First-principles data

Mo (space group Im3̄m), step running along the [1̄11] direction on the (211) facet, one atomic layer in height, derived from (312) without reconstruction, steps separated by terraces of width 6.6 Å / GGA-PBEsol / decrease in step formation energy per step period upon structural relaxation: -66 meV / number of missing neighbors within 3.25 Å per step period, in excess of those of the terraces: 0.0 / unit cell length along the step edge: 2.71 Å / ledge height: 1.28 Å
CoSi2, open step along [11-2] on the (111) surface, fluorite structure, unreconstructed, terrace ending in a whole Si-Co-Si layer, one layer high, from the vicinal (132) surface with terraces 7.5 Å wide, lowest-energy edge termination in PBEsol at midway chemical potentials, whose least coordinated atom is Si with 5 neighbours, with 1 more Si atom per period than the crystal and its terraces would have / GGA-PBEsol / decrease in step formation energy per step period upon structural relaxation: 139 meV / number of missing neighbors within 2.76 Å per step period, in excess of those of the terraces: 4 / unit cell length along the step edge: 6.51 Å / ledge height: 3.07 Å
Al₃Sc, non-close-packed step running along [112̄] on the (111) surface, L12 structure, unreconstructed, one layer high, from the vicinal (132) surface with terraces 5.8 Å wide, second lowest-energy edge termination in PBEsol at midway chemical potentials, whose least coordinated atom is Al with 6 neighbours, with 0.33 fewer Sc atoms per period than the crystal and its terraces would have / GGA-PBEsol / decrease in step formation energy per step period upon structural relaxation: 38 meV / number of missing neighbors within 3.46 Å per step period, in excess of those of the terraces: 8 / unit cell length along the step edge: 9.98 Å / ledge height: 2.35 Å
NiAl (space group Pm-3m), step along [1-10] on the (110) surface, unreconstructed, one layer high, from the vicinal (4 4 -1) surface with terraces 11.4 Å wide, lowest-energy edge termination in PBEsol at midway chemical potentials, whose least coordinated atom is Al with 7 neighbours, with 0.5 more Al atoms per period than the crystal and its terraces would have / GGA-PBEsol / decrease in step formation energy per step period upon structural relaxation: 48 meV / number of missing neighbors within 2.98 Å per step period, in excess of those of the terraces: 4 / unit cell length along the step edge: 4.05 Å / ledge height: 2.02 Å
Ir (space group Fm3̄m), B step edge (close-packed, triangular microfacet) on the (111) face, one atomic layer in height, derived from (221) without reconstruction, steps separated by terraces of width 7.8 Å / GGA-PBEsol / decrease in step formation energy per step period upon structural relaxation: 189 meV / number of missing neighbors within 3.25 Å per step period, in excess of those of the terraces: 2 / unit cell length along the step edge: 2.71 Å / ledge height: 2.21 Å
NiSi₂, close-packed A-step edge (square microfacet) on the (111) face, fluorite structure, unreconstructed, terraces terminated by a complete Si-Ni-Si trilayer, single-layer step, from vicinal (223) with terrace width 15.4 Å, third most stable edge termination in PBEsol at mid-range chemical potentials, lowest-coordinated atom 4-fold Ni, Si deficit of 1 per period relative to bulk plus terraces / GGA-PBEsol / decrease in step formation energy per step period upon structural relaxation: 179 meV / number of missing neighbors within 2.80 Å per step period, in excess of those of the terraces: 2.67 / unit cell length along the step edge: 3.81 Å / ledge height: 3.11 Å
Cu (space group Fm3̄m), non-close-packed step running along [112̄] on the (111) surface, one atomic layer in height, derived from (465) without reconstruction, steps separated by terraces of width 12.6 Å / GGA-PBEsol / decrease in step formation energy per step period upon structural relaxation: 91 meV / number of missing neighbors within 3.03 Å per step period, in excess of those of the terraces: 4 / unit cell length along the step edge: 4.37 Å / ledge height: 2.06 Å
Ag (space group Fm3̄m), step running along the [001] direction on the (110) facet, one atomic layer in height, derived from (650) without reconstruction, steps separated by terraces of width 15.8 Å / GGA-PBEsol / decrease in step formation energy per step period upon structural relaxation: 25 meV / number of missing neighbors within 3.44 Å per step period, in excess of those of the terraces: 1 / unit cell length along the step edge: 4.06 Å / ledge height: 1.43 Å